DFT results

HSE06-D3(BJ)//r2SCAN+rVV10 predicts that the etch step (*O)SiF3 + HF(g) + NH3(g) → *OH + NH3(g) + SiF4(g) (HF breaking the last Si-O back bond, with NH3 as the proton's relay; once the site has reacted with 2 HF) on amorphous SiO₂ with 4.1 × 10¹⁴ F atoms/cm² (reaction site: Si, initial bonds to F: 1.56, 1.57 and 1.57 Å, to O: 1.60 Å, bond broken: 1.60 Å, cell area: 1.45 nm²) (remark: not checked against measurements; a proton is already shared or passed in the adsorbed state; one patch of a glass that a learned potential made; one site of one small amorphous model; the surface is metastable, as it has a lower form) has a total adsorption energy of the two co-adsorbed reactants (negative for exothermic adsorption) of -1.37 eV.